Simulation summary

crystal; system; method; remark; standard Gibbs energy change (ΔG°, 25 °C) [kJ mol⁻¹]
the aqueous conversion of [Cr(C2H5O7P2)(OH)(H2O)3]⁻ (octahedral, quartet, ligand bound by 2 phosphoryl O, protonated at alcohol O and phosphoryl O) to [Cr(C2H4O7P2)(H2O)4]⁻ (octahedral, quartet, ligand bound by 2 phosphoryl O, protonated at alcohol O); "balanced by liquid water; ligand, in any protonation state: 1-hydroxyethane-1,1-diphosphonate"; r²SCAN-D4/SMD//B3LYP-D4 with no outer waters; not checked against measurements; 4.3